Relaxed structures from a DFT study of interstitial O near the interface of monoclinic HfO2(001) on amorphous SiO2

They can include metastable forms and reference structures, such as a clean host or a free molecule. Learned potentials proposed many of the starting structures, and made any amorphous part.

A periodic cell (Hf50O179Si39, charge -2), relaxed in r2SCAN:
268
Lattice="11.4649 0 0 0.1224 11.5557 0 0 0 26.6217" pbc="T T T"
O 10.943 1.565 0.141
O 0.534 4.104 0.128
O 2.846 8.629 0.062
O 7.94 8.789 0.102
O 3.475 11.268 0.073
O 2.628 2.21 0.2
O 1.148 6.751 0.205
O 6.123 4.231 0.376
O 9.75 5.412 0.523
O 0.584 9.349 0.533
Hf 8.039 4.126 0.562
O 7.464 0.17 0.74
O 5.379 7.068 0.731
Hf 5.695 11.374 0.739
Hf 3.489 6.786 0.965
Hf 9.961 9.135 0.984
Hf 9.051 1.17 1.234
Hf 0.957 2.297 1.338
Hf 4.795 3.24 1.446
Hf 2.403 10.103 1.54
Hf 0.109 5.643 1.625
Hf 6.828 7.882 1.674
O 1.289 0.352 1.846
O 3.557 4.883 1.761
O 5.859 9.677 1.899
O 10.602 7.428 2.003
O 8.27 2.908 2.104
O 10.13 10.79 2.329
O 5.429 1.432 2.413
O 7.729 6.17 2.516
O 0.858 3.88 2.608
O 3.261 8.384 2.558
O 10.812 1.822 2.746
O 8.579 8.748 2.715
O 1.702 6.317 2.831
O 3.864 10.959 2.78
O 5.982 3.936 3.003
O 3.274 2.748 3.083
O 8.129 0.663 3.27
O 10.319 5.183 3.286
O 1.209 9.75 3.262
O 5.826 7.552 3.484
Hf 0.15 0.025 3.6
Hf 2.594 4.621 3.691
Hf 9.412 7.002 3.677
Hf 4.84 9.342 3.724
Hf 7.105 2.366 3.756
Hf 3.925 1.06 4.003
Hf 8.634 10.42 3.999
Hf 6.322 5.657 4.12
Hf 1.733 7.973 4.124
Hf 10.808 3.401 4.167
O 1.899 0.743 4.459
O 4.279 5.391 4.501
O 6.636 10.066 4.45
O 8.843 3.043 4.622
O 11.198 7.585 4.566
O 10.494 10.569 5.018
O 5.797 1.327 5.081
O 1.27 3.647 5.126
O 8.197 5.923 5.154
O 3.613 8.257 5.159
O 11.117 1.485 5.349
O 2.024 6.094 5.437
O 8.907 8.381 5.379
O 4.348 10.725 5.354
O 6.594 3.795 5.46
O 3.549 2.137 5.859
O 1.331 9.015 5.927
O 8.247 11.359 5.907
O 10.481 4.415 6.01
O 5.932 6.616 6.038
Hf 1.558 1.748 6.262
Hf 10.807 8.633 6.308
Hf 6.259 10.984 6.275
Hf 8.469 4.079 6.389
Hf 3.916 6.368 6.351
Hf 9.873 0.433 6.686
Hf 5.279 2.756 6.717
Hf 3.086 9.668 6.726
Hf 0.758 5.084 6.787
Hf 7.672 7.352 6.764
O 6.693 9.14 7.105
O 2.149 11.477 7.078
O 8.972 2.256 7.19
O 4.352 4.554 7.172
O 11.293 6.881 7.252
O 10.857 10.303 7.633
O 6.19 1.07 7.681
O 1.63 3.376 7.737
O 8.557 5.685 7.815
O 3.982 7.978 7.768
O 4.763 10.539 7.942
O 0.082 1.307 7.962
O 7.001 3.643 8.041
O 9.325 8.215 8.043
O 2.425 5.938 8.062
O 8.786 0.082 8.519
O 4.227 2.424 8.543
O 1.981 9.31 8.513
O 11.13 4.725 8.659
O 6.622 7.036 8.694
Hf 7.893 1.881 8.912
Hf 5.647 8.818 8.925
Hf 1.071 11.128 8.865
Hf 3.294 4.22 8.97
Hf 10.212 6.535 9.064
Hf 4.689 0.602 9.285
Hf 9.361 9.849 9.335
Hf 0.146 2.904 9.37
Hf 7.082 5.221 9.443
Hf 2.474 7.572 9.436
O 2.695 0.234 9.704
O 7.378 9.528 9.74
O 9.624 2.432 9.902
O 5.075 4.888 9.884
O 0.513 7.125 9.93
O 11.235 10.13 10.202
O 6.571 0.834 10.272
O 2.005 3.17 10.327
O 8.938 5.396 10.441
O 4.399 7.734 10.402
O 5.122 10.229 10.521
O 0.449 0.994 10.553
O 7.316 3.296 10.562
O 2.801 5.598 10.649
O 9.672 7.916 10.75
O 4.304 1.626 11.091
O 2.087 8.867 11.118
O 8.951 10.964 11.142
O 11.239 3.877 11.281
Hf 2.303 1.207 11.533
O 6.689 6.134 11.547
Hf 9.2 3.632 11.595
Hf 4.687 5.93 11.623
Hf 7.049 10.448 11.601
Hf 0.101 8.261 11.706
Hf 6.121 2.192 11.802
Hf 10.736 11.537 11.821
Hf 3.828 9.477 11.898
Hf 1.547 4.583 12.032
Hf 8.409 7.024 12.367
O 7.536 8.76 12.397
O 3.03 11.161 12.4
O 4.999 3.847 12.509
O 1.448 6.896 12.579
O 10.997 9.847 12.722
O 9.634 1.647 12.811
O 7.196 0.66 12.893
O 2.527 2.886 12.871
O 3.986 7.745 13.028
O 7.597 3.067 13.073
O 9.348 4.928 13.112
O 5.456 10.489 13.096
O 0.682 0.662 13.152
O 10.477 7.072 13.191
O 3.28 5.409 13.279
O 4.763 1.581 13.641
Si 8.242 1.695 13.649
Si 3.99 3.088 13.554
Si 2.7 6.897 13.593
O 0.486 4.792 13.678
Si 10.586 5.581 13.942
Si 5.022 0.025 14.247
O 1.587 9.816 14.276
O 8.074 6.918 14.372
Si 0.824 11.287 14.459
O 3.892 3.53 15.065
O 2.279 7.394 15.085
O 3.932 10.993 15.105
O 10.784 11.035 15.066
O 8.206 1.651 15.278
O 6.133 0.215 15.401
O 10.39 5.362 15.545
Si 1.583 8.787 15.542
O 8.929 9.132 15.55
O 1.526 0.408 15.711
Si 8.23 7.662 15.769
O 11.493 8.633 15.944
Si 10.33 9.78 15.995
Si 6.896 1.355 16.233
Si 2.893 11.105 16.316
O 6.005 2.711 16.435
O 6.777 7.82 16.445
Si 4.621 3.569 16.489
O 2.406 9.589 16.703
O 4.83 5.138 16.803
O 9.067 6.928 16.987
Si 10.268 5.853 17.072
O 3.544 2.957 17.516
O 0.192 6.54 17.54
O 10.221 10.328 17.496
O 3.42 0.302 17.581
O 7.227 0.758 17.7
O 4.583 7.692 17.681
Si 6.097 8.294 17.813
Si 4.231 6.124 17.946
O 6.338 9.882 17.884
O 2.651 5.937 18.104
O 10.021 4.697 18.229
Si 3.1 1.68 18.384
O 1.522 1.706 18.7
Si 1.237 6.345 18.748
Si 7.053 11.068 18.723
Si 10.081 10.569 19.071
O 6.656 7.683 19.223
O 4.986 5.651 19.293
O 10.759 0.36 19.445
O 8.486 10.672 19.389
O 1.39 7.714 19.568
O 4.014 1.735 19.699
Si 10.727 4.38 19.691
O 0.676 5.176 19.714
Si 0.402 1.459 19.851
O 10.778 9.351 19.885
O 5.971 11.386 19.871
O 11.03 2.827 19.974
Si 6.159 6.412 20.099
O 7.412 5.439 20.333
O 1.832 10.133 20.386
Si 0.77 8.897 20.455
Si 4.846 0.783 20.702
O 9.823 4.861 20.942
O 1.206 0.991 21.196
O 5.499 6.787 21.537
O 3.818 11.519 21.525
O 5.86 1.685 21.558
Si 8.353 4.993 21.576
Si 2.214 11.212 21.556
O 5.268 4.16 21.999
O 0.616 8.418 21.993
O 7.789 3.562 22.142
Si 6.292 2.97 22.424
Si 5.066 5.648 22.617
O 8.316 6.167 22.712
O 1.748 10.535 22.954
O 3.573 5.782 23.141
Si 0.733 9.301 23.358
O 10.725 9.799 23.748
O 6.051 5.747 23.897
O 6.143 2.475 23.954
Si 7.424 6.557 24.035
O 10.139 0.676 24.286
O 7.106 8.106 24.292
O 1.72 4.637 24.389
O 8.25 10.357 24.416
O 3.714 1.286 24.526
O 11.371 2.877 24.498
Si 3.231 5.104 24.595
O 1.281 8.419 24.587
O 10.75 5.438 24.749
Si 9.788 10.731 24.689
Si 4.874 2.369 24.949
O 4.157 3.81 24.903
Si 0.361 4.287 25.129
O 1.247 0.646 25.189
Si 11.262 1.421 25.159
O 8.225 5.96 25.327
Si 7.278 9.392 25.306
O 3.451 6.149 25.741
O 5.96 10.195 25.727
Si 2.743 0.92 25.791
Si 9.796 6.275 25.751
O 10.202 7.793 25.922
Si 1.325 8.24 26.196
O 8.626 2.546 26.321
O 9.975 10.681 26.28
O 5.259 1.833 26.44

A periodic cell (Hf50O179Si39, charge +2), relaxed in HSE06:
268
Lattice="11.4649 0 0 0.1224 11.5557 0 0 0 26.6217" pbc="T T T"
O 10.539 1.833 0.117
O 0.546 4.105 0.098
O 2.885 8.662 0.13
O 7.929 8.784 0.08
O 3.513 11.373 0.128
O 6.197 4.62 0.272
O 1.209 6.785 0.266
O 9.644 5.348 0.44
O 0.598 9.344 0.515
O 2.811 2.31 0.568
O 7.462 0.252 0.662
Hf 5.707 11.396 0.687
O 5.436 6.706 0.976
Hf 10.031 9.026 0.969
Hf 3.223 6.739 1.108
Hf 0.789 2.232 1.257
Hf 7.949 4.539 1.323
Hf 9.159 0.769 1.407
Hf 4.623 3.148 1.531
Hf 0.075 5.568 1.607
Hf 2.421 10.12 1.577
Hf 6.901 8.028 1.73
O 1.214 0.32 1.793
O 8.331 2.7 1.762
O 3.56 4.854 1.799
O 5.833 9.675 1.845
O 10.606 7.348 2.02
O 5.428 1.408 2.419
O 10.127 10.666 2.411
O 7.774 6.153 2.496
O 0.876 3.787 2.584
O 3.292 8.32 2.583
O 10.818 1.725 2.741
O 6.294 3.981 2.747
O 8.585 8.657 2.721
O 1.7 6.271 2.771
O 3.867 10.916 2.817
O 10.232 5.067 3.155
O 8.158 0.569 3.282
O 3.504 2.816 3.253
O 1.255 9.726 3.27
O 5.888 7.561 3.456
Hf 7.123 2.269 3.706
Hf 0.338 11.546 3.683
Hf 2.579 4.6 3.761
Hf 9.493 6.965 3.759
Hf 4.838 9.323 3.782
Hf 3.966 0.998 4.098
Hf 8.664 10.316 4.131
Hf 10.837 3.321 4.192
Hf 6.295 5.657 4.203
Hf 1.761 7.939 4.177
O 1.931 0.759 4.434
O 6.65 10.025 4.444
O 8.832 3.032 4.493
O 4.308 5.362 4.47
O 11.235 7.509 4.579
O 5.868 1.312 5.056
O 1.292 3.62 5.124
O 8.206 5.928 5.119
O 10.548 10.552 5.056
O 3.641 8.248 5.168
O 11.146 1.469 5.338
O 6.589 3.779 5.359
O 2.06 6.061 5.395
O 8.961 8.38 5.362
O 4.386 10.715 5.365
O 3.589 2.031 5.914
O 10.479 4.398 5.933
O 1.355 8.964 5.922
O 8.277 11.29 5.925
O 5.941 6.584 6.03
Hf 1.586 1.722 6.324
Hf 6.282 10.947 6.332
Hf 8.466 4.047 6.365
Hf 3.917 6.343 6.403
Hf 10.842 8.61 6.376
Hf 9.9 0.412 6.748
Hf 5.314 2.743 6.75
Hf 0.757 5.054 6.827
Hf 7.69 7.337 6.816
Hf 3.103 9.646 6.787
O 8.965 2.231 7.129
O 4.362 4.524 7.14
O 6.707 9.109 7.095
O 2.137 11.432 7.053
O 11.318 6.852 7.248
O 6.198 1.028 7.667
O 1.639 3.336 7.721
O 10.872 10.259 7.653
O 8.56 5.637 7.766
O 3.993 7.936 7.771
O 4.779 10.497 7.942
O 0.096 1.269 7.951
O 7.006 3.606 7.984
O 2.438 5.896 8.034
O 9.343 8.177 8.023
O 8.82 0.071 8.519
O 4.273 2.422 8.54
O 2 9.285 8.513
O 11.14 4.692 8.61
O 6.659 7.021 8.668
Hf 7.904 1.861 8.924
Hf 1.083 11.101 8.905
Hf 3.318 4.196 8.998
Hf 5.66 8.793 8.968
Hf 10.221 6.504 9.093
Hf 4.69 0.585 9.314
Hf 0.149 2.882 9.401
Hf 9.37 9.812 9.389
Hf 7.087 5.195 9.463
Hf 2.483 7.538 9.488
O 2.696 0.252 9.671
O 7.379 9.535 9.724
O 9.628 2.427 9.869
O 5.084 4.879 9.865
O 0.522 7.074 9.937
O 11.255 10.129 10.211
O 6.58 0.841 10.262
O 2.016 3.178 10.311
O 8.961 5.367 10.391
O 4.428 7.731 10.392
O 7.331 3.284 10.533
O 5.131 10.225 10.523
O 0.456 0.987 10.555
O 2.832 5.601 10.642
O 9.689 7.921 10.709
O 4.307 1.619 11.069
O 2.112 8.815 11.113
O 8.964 10.942 11.139
O 11.244 3.858 11.252
O 6.709 6.1 11.499
Hf 2.308 1.206 11.551
Hf 9.209 3.61 11.605
Hf 7.053 10.46 11.62
Hf 4.701 5.907 11.653
Hf 0.109 8.238 11.728
Hf 6.118 2.193 11.815
Hf 3.857 9.457 11.922
Hf 10.749 11.526 11.855
Hf 1.545 4.589 12.054
O 3.013 11.127 12.334
Hf 8.39 7.021 12.405
O 7.5 8.748 12.358
O 5 3.857 12.498
O 1.457 6.862 12.593
O 11 9.82 12.711
O 9.627 1.65 12.797
O 7.204 0.667 12.884
O 2.536 2.887 12.853
O 7.607 3.064 13.044
O 4.01 7.674 12.989
O 9.33 4.942 13.083
O 5.449 10.512 13.095
O 0.692 0.645 13.154
O 10.464 7.061 13.157
O 3.272 5.372 13.285
O 4.777 1.601 13.594
Si 3.988 3.107 13.561
O 0.444 4.763 13.647
Si 2.715 6.87 13.607
Si 8.243 1.701 13.661
Si 10.568 5.579 13.935
Si 5.032 0.058 14.253
O 1.61 9.83 14.268
O 8.032 6.92 14.356
Si 0.83 11.286 14.484
O 3.882 3.5 15.074
O 2.324 7.418 15.073
O 10.786 11.011 15.056
O 3.915 11.065 15.08
O 8.198 1.685 15.277
O 6.136 0.269 15.393
O 10.4 5.408 15.527
Si 1.626 8.81 15.543
O 8.98 9.072 15.528
O 1.511 0.42 15.725
Si 8.193 7.659 15.768
O 11.545 8.638 15.943
Si 10.354 9.751 16
Si 6.888 1.403 16.25
Si 2.9 11.144 16.319
O 6.005 2.762 16.438
O 6.738 7.923 16.387
Si 4.609 3.6 16.503
O 2.451 9.617 16.689
O 4.761 5.184 16.759
O 8.949 6.845 16.972
Si 10.207 5.841 17.069
O 3.55 2.994 17.545
O 10.217 10.285 17.497
O 3.422 0.347 17.573
O 11.523 6.608 17.605
O 4.539 7.739 17.613
O 7.2 0.791 17.708
Si 6.044 8.347 17.765
Si 4.141 6.185 17.881
O 6.283 9.928 17.9
O 2.555 6.038 18.02
O 10.009 4.625 18.158
Si 3.09 1.711 18.39
O 1.515 1.721 18.704
Si 1.162 6.367 18.749
Si 7.031 11.098 18.73
O 6.609 7.687 19.148
Si 10.062 10.57 19.062
O 4.856 5.705 19.247
O 10.759 0.353 19.415
O 8.47 10.69 19.37
Si 10.706 4.343 19.623
O 3.984 1.74 19.718
O 0.653 5.137 19.664
O 1.319 7.681 19.66
Si 0.385 1.455 19.834
O 10.747 9.376 19.924
O 5.981 11.426 19.91
O 11.001 2.808 19.983
Si 6.074 6.43 20.001
O 7.29 5.403 20.22
Si 0.721 8.902 20.496
O 1.825 10.098 20.466
Si 4.823 0.8 20.713
O 9.758 4.862 20.829
O 1.175 0.984 21.194
Si 8.291 5.036 21.427
O 5.449 6.824 21.458
O 5.801 1.726 21.596
Si 2.2 11.23 21.571
O 3.8 11.543 21.564
O 5.164 4.199 22.049
O 7.722 3.657 22.119
O 0.536 8.481 22.062
Si 6.243 3.036 22.392
O 8.297 6.296 22.483
Si 5.047 5.729 22.569
O 1.722 10.617 23.026
O 3.605 5.927 23.229
Si 0.762 9.343 23.398
O 6.097 5.862 23.796
Si 7.472 6.674 23.823
O 6.147 2.546 23.956
O 10.804 9.812 23.997
O 7.144 8.213 24.191
O 10.181 0.713 24.351
O 11.278 3.015 24.448
O 1.847 4.611 24.466
O 8.304 10.448 24.514
O 1.367 8.419 24.595
O 3.67 1.5 24.698
Si 3.313 5.231 24.659
O 10.894 5.568 24.76
Si 9.835 10.784 24.809
Si 4.926 2.526 24.981
O 4.279 3.985 25.044
Si 0.427 4.362 25.091
O 8.315 6.077 25.07
Si 11.14 1.631 25.213
Si 7.294 9.424 25.259
O 1.188 1.113 25.684
Si 9.777 6.269 25.671
O 5.972 10.206 25.722
O 3.486 6.241 25.86
Si 2.808 1.132 26.009
O 10.225 7.758 26.003
Si 1.391 8.268 26.183
O 9.964 10.78 26.441
O 5.374 2.035 26.493
O 6.102 5.997 26.572

A periodic cell (Hf50O179Si39, charge +1, net moment 1 μB), relaxed in HSE06:
268
Lattice="11.4649 0 0 0.1224 11.5557 0 0 0 26.6217" pbc="T T T"
O 10.51 1.869 0.139
O 0.591 4.105 0.062
O 2.884 8.687 0.1
O 7.969 8.807 0.07
O 3.497 11.386 0.125
O 6.569 4.558 0.237
O 1.201 6.791 0.254
O 9.786 5.432 0.377
O 0.607 9.355 0.547
O 7.455 0.281 0.642
O 2.805 2.327 0.583
O 5.427 7.044 0.718
Hf 5.704 11.395 0.7
Hf 3.527 6.819 0.97
Hf 10.018 9.031 0.984
Hf 0.787 2.243 1.255
Hf 9.144 0.759 1.42
Hf 8.296 4.525 1.451
Hf 4.631 3.153 1.564
Hf 0.166 5.61 1.561
Hf 6.811 7.985 1.635
Hf 2.409 10.114 1.571
O 1.209 0.332 1.796
O 3.647 4.921 1.796
O 8.367 2.636 1.9
O 5.863 9.737 1.89
O 10.62 7.347 2.021
O 5.423 1.411 2.439
O 10.135 10.677 2.415
O 7.739 6.211 2.457
O 0.865 3.809 2.575
O 3.262 8.348 2.576
O 10.827 1.728 2.75
O 6.291 3.98 2.742
O 8.605 8.669 2.721
O 3.848 10.932 2.82
O 1.655 6.26 2.852
O 10.049 4.959 2.954
O 3.478 2.822 3.235
O 8.121 0.527 3.291
O 1.236 9.733 3.278
O 5.855 7.554 3.448
Hf 7.121 2.264 3.7
Hf 9.449 6.986 3.709
Hf 0.328 11.544 3.676
Hf 2.575 4.631 3.75
Hf 4.834 9.323 3.76
Hf 3.955 0.999 4.091
Hf 6.284 5.668 4.15
Hf 1.749 7.937 4.147
Hf 8.646 10.292 4.119
Hf 10.822 3.321 4.166
O 1.92 0.766 4.438
O 8.834 2.996 4.532
O 4.305 5.349 4.489
O 6.64 10.002 4.478
O 11.205 7.486 4.573
O 5.849 1.301 5.067
O 1.275 3.627 5.11
O 8.189 5.917 5.083
O 10.533 10.55 5.056
O 3.626 8.243 5.162
O 11.131 1.481 5.336
O 6.586 3.769 5.359
O 2.063 6.058 5.418
O 8.941 8.367 5.359
O 4.368 10.714 5.361
O 3.575 2.048 5.909
O 10.466 4.454 5.874
O 1.339 8.958 5.918
O 8.266 11.287 5.935
O 5.939 6.585 6.017
Hf 1.575 1.728 6.309
Hf 8.457 4.05 6.345
Hf 6.27 10.947 6.321
Hf 3.921 6.344 6.392
Hf 10.832 8.603 6.354
Hf 9.887 0.411 6.731
Hf 5.308 2.743 6.736
Hf 0.748 5.06 6.802
Hf 7.674 7.334 6.792
Hf 3.089 9.641 6.763
O 2.125 11.433 7.046
O 8.975 2.246 7.143
O 4.363 4.527 7.149
O 6.701 9.108 7.106
O 11.317 6.856 7.251
O 10.86 10.261 7.647
O 6.194 1.036 7.671
O 1.628 3.346 7.713
O 8.55 5.645 7.752
O 3.986 7.942 7.767
O 0.091 1.272 7.948
O 4.77 10.501 7.937
O 7.001 3.611 7.981
O 2.432 5.898 8.039
O 9.337 8.178 8.021
O 8.814 0.076 8.519
O 4.26 2.419 8.535
O 1.991 9.285 8.507
O 11.113 4.684 8.587
O 6.644 7.018 8.664
Hf 7.899 1.864 8.913
Hf 1.076 11.1 8.888
Hf 3.311 4.197 8.985
Hf 5.653 8.794 8.953
Hf 10.214 6.504 9.074
Hf 4.686 0.586 9.3
Hf 0.14 2.883 9.384
Hf 7.08 5.196 9.444
Hf 9.364 9.815 9.369
Hf 2.476 7.538 9.468
O 2.69 0.248 9.667
O 7.375 9.53 9.724
O 9.623 2.422 9.876
O 5.079 4.878 9.863
O 0.514 7.072 9.931
O 11.246 10.125 10.204
O 6.574 0.838 10.26
O 2.004 3.175 10.304
O 8.949 5.368 10.384
O 4.416 7.729 10.387
O 0.451 0.985 10.548
O 7.324 3.284 10.527
O 5.125 10.222 10.517
O 2.825 5.596 10.638
O 9.68 7.915 10.71
O 4.301 1.618 11.065
O 2.101 8.818 11.106
O 8.958 10.941 11.135
O 11.237 3.87 11.241
Hf 2.303 1.204 11.536
O 6.702 6.106 11.5
Hf 9.202 3.615 11.592
Hf 4.696 5.911 11.638
Hf 7.049 10.456 11.609
Hf 0.103 8.239 11.714
Hf 6.114 2.192 11.803
Hf 10.742 11.524 11.84
Hf 3.845 9.457 11.907
Hf 1.54 4.587 12.038
O 3.008 11.13 12.335
Hf 8.39 7.023 12.387
O 7.501 8.749 12.362
O 4.996 3.855 12.49
O 1.451 6.864 12.583
O 11 9.824 12.707
O 9.623 1.647 12.794
O 2.531 2.887 12.847
O 7.196 0.666 12.879
O 7.602 3.063 13.037
O 4.001 7.685 12.988
O 0.683 0.646 13.15
O 9.33 4.939 13.081
O 5.444 10.509 13.087
O 10.464 7.061 13.153
O 3.269 5.376 13.275
Si 3.984 3.107 13.549
O 4.77 1.599 13.592
Si 8.237 1.699 13.65
O 0.446 4.763 13.642
Si 2.708 6.872 13.595
Si 10.569 5.579 13.928
Si 5.025 0.054 14.24
O 8.044 6.919 14.35
O 1.601 9.826 14.264
Si 0.821 11.282 14.473
O 3.888 3.509 15.062
O 2.311 7.412 15.065
O 10.779 11.011 15.057
O 3.91 11.059 15.073
O 8.191 1.68 15.269
O 6.126 0.261 15.387
O 10.408 5.407 15.524
Si 1.616 8.803 15.535
O 8.969 9.081 15.537
O 1.504 0.412 15.718
Si 8.198 7.654 15.76
O 11.535 8.636 15.94
Si 10.349 9.754 16
Si 6.884 1.393 16.24
Si 2.893 11.135 16.308
O 6.001 2.753 16.436
O 6.741 7.895 16.384
Si 4.607 3.595 16.494
O 2.445 9.608 16.681
O 4.763 5.175 16.769
O 8.967 6.854 16.968
Si 10.221 5.846 17.065
O 3.54 2.983 17.525
O 10.222 10.288 17.5
O 3.414 0.336 17.565
O 0.077 6.607 17.601
O 4.551 7.728 17.629
O 7.201 0.778 17.696
Si 6.063 8.322 17.769
Si 4.152 6.174 17.897
O 6.31 9.903 17.898
O 2.566 6.034 18.04
O 10.017 4.638 18.164
Si 3.088 1.703 18.378
O 1.515 1.72 18.696
Si 7.037 11.087 18.723
Si 1.17 6.376 18.757
O 6.635 7.656 19.145
Si 10.069 10.576 19.065
O 4.87 5.689 19.258
O 10.761 0.362 19.415
O 8.476 10.695 19.372
Si 10.709 4.355 19.632
O 3.992 1.739 19.698
O 0.654 5.151 19.676
O 1.324 7.695 19.66
Si 0.39 1.462 19.833
O 10.757 9.385 19.927
O 5.971 11.409 19.889
O 11.009 2.817 19.977
Si 6.098 6.404 20.009
O 7.304 5.364 20.221
Si 0.733 8.915 20.505
O 1.834 10.114 20.462
Si 4.834 0.803 20.697
O 9.767 4.866 20.843
O 1.185 0.997 21.188
Si 8.297 5.021 21.447
O 5.837 1.73 21.546
O 5.488 6.813 21.465
O 3.688 0.004 21.558
Si 2.209 11.244 21.573
O 7.756 3.632 22.143
O 5.227 4.199 22.055
O 0.551 8.499 22.068
Si 6.272 3.01 22.398
O 8.273 6.293 22.48
Si 5.084 5.723 22.584
O 1.734 10.634 23.023
O 3.605 5.866 23.163
Si 0.764 9.366 23.41
O 6.098 5.896 23.837
Si 7.475 6.717 23.834
O 6.117 2.477 23.935
O 10.799 9.856 23.965
O 7.131 8.26 24.158
O 10.165 0.736 24.366
O 1.867 4.485 24.389
O 11.203 3.047 24.451
O 8.304 10.47 24.52
Si 3.299 5.18 24.598
O 1.358 8.455 24.607
O 3.632 1.526 24.698
O 10.974 5.626 24.702
Si 9.835 10.801 24.82
Si 4.916 2.514 24.987
O 4.33 4.004 25.052
Si 0.441 4.368 25.06
O 8.381 6.202 25.059
Si 11.104 1.668 25.233
Si 7.3 9.437 25.267
Si 9.865 6.348 25.62
O 1.162 1.164 25.701
O 3.384 6.248 25.74
O 5.974 10.21 25.734
Si 2.792 1.154 26.024
O 10.303 7.838 25.963
O 7.488 3.916 26.178
Si 1.376 8.266 26.2
O 9.981 10.791 26.446
O 5.337 2.032 26.502
